Simulation summary

According to BLYP, the monoclinic LaBiO₄ (0 0 1) surface (C2/c) (thickness t = 8.3 Å) has a calculated bandgap of 1.02 eV.
At the DFT-PBEsol level, the tetragonal CaRhGeSi₂ (1 0 0) surface (I4mm) (thickness t = 6.2 Å) shows a surface energy σ of 1.12 J m⁻².
According to DFT-PBEsol, the (11-20) surface of LiN3 (R-3m) (4.9 Å film) has a surface energy σ of 0.18 J m⁻².
At the DFT-PBEsol level, a Ti dopant on a vanadium site in trigonal V₂AlF₉ (P3̄m1) (site fraction 1/6) shows a N(E) within ~0.4 eV of EF of 0.402 states/eV per atom, a spin polarization ratio near the Fermi energy of 98.30 %, a net spin magnetic moment per cell of 11 μB and a maximum local spin moment of 1.682 μB.
According to DFT-r2SCAN, a Ge dopant on a C site (site 2 of 3) in monoclinic Zr₄Ta₂C₅ (C2/m) (site fraction 1/15) has a N(E) within ~0.4 eV of EF of 0.289 states/eV per atom.
At the r2SCAN+SOC level, CuAlSe2 (R3m) shows a N(E) within ~0.4 eV of EF of 0.084 states/eV per atom.
According to DFT-HSE06, a neutral Se-on-Te antisite (site 2 of 3) in Hg6SeTe5 (P2) (24-atom cell) has a calculated largest energy gap near the Fermi level of 1.422 eV and a calculated HOMO-LUMO energy gap ΔEHL of 1.422 eV.
According to DFT-PBEsol, SrAuSbTe3 (P21/m) has an effective mass of electrons of 0.22 m0.
According to DFT-HSE06, a (0001) film of Au3Cu (about 12 Å thick ({0001} on the underlying hexagonal axes), with Zn for the outermost Au) has a work function φ of 4.52 eV.
According to rev-vdW-DF2, monoclinic Ag₂SeS₃Ta₂O₁₄ (Pm) (remark: doubtful) has an effective mass of electrons of 1.63 m0.
According to HISS, the tetragonal V₅Cr₄Zn (1 1 0) surface (P4/mmm) (thickness t = 8.2 Å) has a N(E) within ~0.2 eV of EF of 0.502 states/eV per atom.
At the r2SCAN+SOC level, the tetragonal ZrTi₃Ge₂ (1 0 0) surface (I4mm) (thickness t = 7.4 Å) shows a N(E) within ~0.2 eV of EF of 1.321 states/eV per atom.
According to TM, a Bi dopant on a Te site (site 6 of 7) in trigonal ScGeSb₃Te₇ (P3m1) (site fraction 1/28) (remark: doubtful: it includes the strain energy of another functional's geometry) has an energy of substitution of 0.91 eV.
According to DFT (LDA), Hf substituting for Cd in Ag2CdSiS4 (Pmn21) (1 in 4) (remark: doubtful: it includes the strain energy of another functional's geometry) has an energy of substitution of 0.30 eV.
According to DFT-PBEsol, a (11-20) film of Pt2ZnGe2 (about 9 Å thick (on the ordered crystal's own axes), with Pd for the outermost Pt) has a N(E) within ~0.2 eV of EF of 0.344 states/eV per atom.
According to MGGAC, Sr substituting for Cs in Cs2RuCl6 (Fm-3m) (1 in 8) has a net spin magnetic moment per cell of 7 μB and a maximum local spin moment of 1.594 μB.